First-principles data

Task: estimate the r2SCAN+rVV10 result for rhombohedral Al2O3(0001) with a rhombohedral MoS2(0001) overlayer.
Answer: work of interfacial separation 0.471 J/m2, shortest interfacial contact distance 2.73 angstrom and interface dipole -0.573 eV

Q: What does r2SCAN+rVV10 give for wurtzite-stannite Cu2CdSiSe4(010) with a tetragonal Th2N2Te(101) overlayer?
A: The work of interfacial separation is 1.01 J/m2, the shortest interfacial contact distance is 1.86 angstrom and the interface dipole is -2.23 eV.